Simulation summary

Within RPBE at r2SCAN's lattice, the Ca-C pair (Ca_Hf–C_O) in monoclinic hafnia (charge +2, at a 3-fold site of O, C1 symmetry, local vibrational mode: the 2nd highest of 2, mainly a stretch of O-C) (remark: its lab check passed, but had no case like this) is found to have a harmonic wavenumber of 1111 cm^-1.
Within PBEsol, tetragonal Pt5AgSi [P4/mmm] (remark: not checked against measurements) is found to have a Fermi surface area (both spin channels included) of 37.7 Å⁻², a mean Fermi velocity vF of 5.84 ×10⁵ m/s and a Fermi-level DOS per atom of 0.761 states/(eV atom).
Within HSE06 ΔSCF on r2SCAN+rVV10 geometries, a Cl atom (bonded to Ti of the surface) of the adsorbed product of the step HfCl4 → HfCl3* + Cl* on bare TiO2 anatase (101) surface (coverage = 0.86/nm2) (remark: not checked against measurements; the product may have lower forms) is found to have a Cl 2p3/2 binding energy shift relative to Cl bonded to Hf in gas-phase HfCl4 of -2.96 eV.
The reaction MoCl5 → MoCl4* + Cl* at a full inhibitor layer of acetic acid (bound by AcOH → C2H3O2* + ½ H2; 6.8 per nm²) on bare Co(0001) (1.47 nm² cell) was studied in r2SCAN+rVV10 (remark: not checked against measurements; a product has no bond to the surface, and might desorb; the inhibitors move aside, over an unknown barrier), where its reaction energy from the separated reactants to the adsorbed products equals -1.45 eV.
Within r2SCAN-D4//ωB97X-D3(BJ), gaseous Ga(OH)2 (name: dihydroxogallium) (remark: not checked against measurements) is found to have a first vertical ionization energy of 8.83 eV, an adiabatic ionisation potential (AIP) of 7.91 eV, an electron affinity (vertical) of 1.45 eV, an adiabatic electron affinity of 1.93 eV and an anion vertical electron detachment energy (VEDE) of 2.34 eV.
water-induced Si–Ge bond scission in aqueous SiH(GeH3)2-GeH3 (a molecular model of SiGe) (3 additional explicit water molecules, pure water, associative mechanism) was studied in ωB97M-V/SMD//B3LYP-D4 (remark: this method missed its lab check; ωB97M-V's barriers for Ge and SiGe are far above those from measured etch rates), where its gas-phase electronic contribution to ΔG‡ at 25 °C equals 136.0 kJ/mol, its continuum solvation contribution to ΔG‡ at 25 °C equals -62.0 kJ/mol, its zero-point energy contribution to the Gibbs free energy of activation at 25 °C equals -0.4 kJ/mol, its ΔH‡_thermal (25 °C, excl. ZPE) equals -0.8 kJ/mol and its entropy term (-TΔS) of the free energy barrier at 25 °C equals 46.7 kJ/mol.
Al on Hf's site next to N on O's site in HfZrO4 [Pc] (an ordered alloy, in its lowest form at each charge) was studied in HSE06 (remark: the supercell may bias an open shell's anisotropy; not checked against measurements), where its formation energy relative to the unstrained crystal at -1.5% hydrostatic volume strain, charge +3, Fermi energy at the valence band edge equals 45 meV, its formation energy relative to the unstrained crystal at +1.5% hydrostatic volume strain, charge +3, Fermi energy at the valence band edge equals -68 meV, its change in defect formation energy at -2% biaxial strain in the (001) plane for charge state +3, with the Fermi level at the VBM equals 108 meV, its change in defect formation energy at +2% biaxial strain in the (001) plane for charge state +3, with the Fermi level at the VBM equals -242 meV, its ΔEf (q = +3, EF = E_VBM) at -1% strain under uniaxial stress along [100] equals 67 meV and its ΔEf (q = +3, EF = E_VBM) at +1% strain under uniaxial stress along [100] equals -65 meV.
zinc blende AlN with Nd on 8.33% of the cation sites (stress-free, one quasi-random Al44Nd4N48 cell) was studied in r2SCAN+rVV10, where its mean net Bader charge of Al equals 2.49 e, its mean net Bader charge of Nd equals 1.82 e and its mean net Bader charge of N equals -2.43 e.
Within r2SCAN, a Ga atom (bonded to 4 O; 3.27 Å from the defect) at interstitial H (charge -1; as a hydroxyl; nearest metals Ga at 2.2 Å, Ga at 2.7 Å, Ga at 3.0 Å, Ga at 3.2 Å and Ga at 3.3 Å) in amorphous form of Ga2O3 (remark: such values missed their lab check; a learned potential made the glass; metals trap two of the electrons, and in HSE06 such forms are almost never as stable as charge +1; includes a lasting rearrangement of the glass) is found to have a C_Q (e²qQ/h) of ⁷¹Ga of -16.6 MHz and an asymmetry parameter of the nuclear quadrupole interaction of 0.46.
Within rev-vdW-DF2, Ti5Si3(0001), Si/Ti-terminated: cyclo[CH2CH2CH2CH2CH]* → cyclo[CH2CH2CH2CHCH]* + H* (remark: not checked against measurements; the program warned about an electronic state) is found to have a ΔE of reaction with adsorbates at infinite separation of -0.69 eV.
a single Ir adatom at an A step (with a square microfacet) of Ir(111) was studied in RPBE (remark: the same calculation in r2SCAN+rVV10 missed its lab check on metal adatoms), where its adsorption energy at the base of the step, with respect to an isolated atom (negative means binding) equals -6.171 eV.
Within r2SCAN with half a core hole, an O atom (neighbours Zn at 1.97 Å (which has 4 O), Zn at 2.00 Å (4 O), Zn at 2.01 Å (4 O), Zn at 2.03 Å (4 O)) in amorphous indium gallium zinc oxide with an atomic ratio of In:Ga:Zn = 1:1:2 (no defects, quench #3, broadening = 1 eV, energy calibrated to expt. ZnO peak) (remark: not checked against measurements; a learned potential made the glass) is found to have an O K-edge XAS peak cross-section (1st of 2 peaks) of 1.56 Mb and a X-ray absorption cross-section σ at the 2nd of 2 O K-edge peaks of 0.70 Mb.
Within LAK with a full core hole on r2SCAN geometries, an O atom (neighbours Ga at 1.85 Å (which has 4 O), Ga at 1.93 Å (4 O), Ga at 2.05 Å (5 O)) in amorphous indium gallium zinc oxide with an atomic ratio of In:Ga:Zn = 1:3:2 (no defects, quench #2, broadening = 1 eV, energy calibrated to expt. ZnO peak) (remark: not checked against measurements; a learned potential made the glass) is found to have an O K-edge XAS peak cross-section (1st of 2 peaks) of 1.36 Mb and a X-ray absorption cross-section σ at the 2nd of 2 O K-edge peaks of 1.00 Mb.
An F atom (in CF; bonded to C) of reacted CF3 (split into CF (on Ru) and 2 × F (on Al and Ru)) on clean (110) surface of RuAl (coverage = 1.00/nm2) was studied in r2SCAN ΔSCF on r2SCAN+rVV10 geometries (remark: not checked against measurements; other products may be lower), where its ΔBE(F 1s) vs. F bonded to H in HF(g) (adsorbate-free surface work function Φ added) equals -1.81 eV, its F 1s initial-state shift vs. H-bound F in HF(g), adsorbate-free surface work function added equals 3.13 eV and its screening term in ΔEB(F 1s) relative to H-bound F in HF(g), with the adsorbate-free work function φ added to the Fermi-referenced EB equals -4.94 eV.
Within binary-encounter-Bethe (BEB) theory on Hartree-Fock orbitals with an ωB97M-V threshold, gaseous MoO2(NMe2) (name: (dimethylamido)dioxomolybdenum) (remark: not checked against measurements; Hartree-Fock's electronic state may differ from DFT's) is found to have a peak value of the total electron ionisation cross-section Q_ion of 13.6 Å² and an incident electron energy at maximum ionization cross section of 86 eV.
An O atom (bonded to 2 Si at 1.61 to 1.69 Å with an angle of 117°; 3.0 Å from the defect's centre; 0.4 Å into the amorphous SiO2 from the interface) at a Ge dangling bond (backed by two Si and one Ge) (charge -1; 1.0 Å into the Si0.5Ge0.5 from the interface) in a stack of relaxed Si0.5Ge0.5(001) capped with SiO2 was studied in HSE06 ΔSCF (remark: atoms' shifts narrowly missed their lab check; one small model of the interface; the alloy is an ordered stand-in), where its XPS binding-energy shift of O 1s from the same atom's defect-free value equals -0.59 eV.
Within r2SCAN with HSE06 band edges + a hydrogenic model with r2SCAN's band mass, a N-for-Se substitution in ZnSe (zinc(II) selenide) (remark: the host's gap may be too narrow; this method missed its lab check) is found to have a (0/-1) level relative to the valence band maximum of 0.11 eV and a (0/-1) level's depth below the conduction band minimum of 2.31 eV. In experiments on ZnSe (F-43m), the defect level above the valence band is 111 meV (for N, acceptor activation energy) and the defect level above the valence band is 110 meV (for N, acceptor, N on Se site).
Within r2SCAN+rVV10 with HSE06 band edges, an In-for-Ge substitution in α-germanium monotelluride [R3m] (each chemical potential set to the energy per atom of the pure element) (remark: not checked against measurements) is found to have a midgap formation energy of -0.46 eV and a lowest-formation-energy charge state at midgap of -1 e.
wurtzite AlN with 16.7% Nd on the cation sublattice (stress-free, single Al40Nd8N48 special quasirandom structure, collective polarization reversal through the hexagonal-BN-like intermediate) was studied in r2SCAN+rVV10 (remark: 4f levels left out), where its V/N_cation at the transition state equals 22.74 Å3, its (c/a)_TS equals 1.309 and its computed electronic band gap (at the transition state) equals 2.4 eV.
Within ωB97M-V/SMD//B3LYP-D4, the third intermediate in the aqueous cleavage of the Si-O bond of SiF3-OSi(CH3)3 (a cluster model of a silylated oxide or low-k film) by H3PO4 (3 further explicit waters, etchant at 1 mol/L, associative path; at this point: adduct) is found to have a Wiberg bond index of the Si–O bond to the leaving group of 0.44, a q_IAO(central Si) of 1.96 e and a leaving O atom charge (IAO) of -0.82 e.
gaseous Sn(NHMe)4 (name: tetrakis(methylamido)tin) was studied in ωB97X-D3(BJ), where its Hirshfeld charge on Sn equals 0.67 e and its Hirshfeld charge on each methylamido ligand equals -0.17 e.
Within r2SCAN-D4//ωB97X-D3(BJ), gas-phase ion-pair production with cation rearrangement (e⁻ + HSCH2CH2SH → CH2CH2SH⁺ + SH⁻ + e⁻) (parent molecule: 1,2-ethanedithiol) (remark: not checked against measurements) is found to have a thermodynamic threshold energy at 0 K of 7.48 eV.
an intermediate of the gas-phase ligand exchange RhCl(PF3)2 + SiH2Cl2 → RhH(PF3)2 + SiHCl3 (singlet, whose only reacting bonds are the old Rh-Cl and the new Rh-H) was studied in r2SCAN-D4//ωB97X-D3(BJ) (remark: not checked against measurements), where its relative enthalpy ΔH at 298 K (isolated reactants taken as zero) equals -100.2 kJ/mol.
An ordered monolayer of the sulfonic acid C6H6O3S (R-SO3H → RSO3* + H*, R = phenyl, H* on a surface anion) on bare α-Al2O3(0001) (2.56 molecules per nm², 1 per cell) was studied in BEEF-vdW on rev-vdW-DF2 geometries (remark: not checked against measurements), where its ΔE_rxn per molecule (vs uncoated surface + gas, negative if favourable) equals -2.73 eV.